DFT results

Crystal	Space group	System	Functional	Result
rhombohedral Hf25Te52	R-3	-	rev-vdW-DF2	formation energy per atom -0.76 eV/atom
triclinic BaCrHfO6	P-1	-	r2SCAN meta-GGA	ρ 5.99 g/cc; decomposition energy (negative if stable) 76 meV atom⁻¹; cohesive energy per atom 6.13 eV/atom
hexagonal N6Nb4V	P-6c2	-	r2SCAN meta-GGA	G 168 GPa; Young's modulus E 416 GPa
Nb4Mn3Ge	Im-3m	no spin	r2SCAN meta-GGA	mean atomic volume 14.8 Å³/atom
orthorhombic Nb3S6Ti	Cmc21	double counting: fixed, bands: pbesol, kelvin: 600	PBEsol+DMFT at 600 K with a fixed double counting	DMFT magnetic-ion character of the band-edge states (lesser of the two edge values, 0 if there is no gap or a broad band defines it) 0.00 %
cubic beryllium monoxide (BeO)	Pa-3	(210) slab	r2SCAN meta-GGA	surface energy per unit area 0.18 J/m^2
TiGeNOF9	P212121	-	HSE06 hybrid DFT	computed energy gap 5.33 eV
monoclinic Cd3In4Se9	C2	-	r2SCAN+rVV10	bulk elastic modulus 35 GPa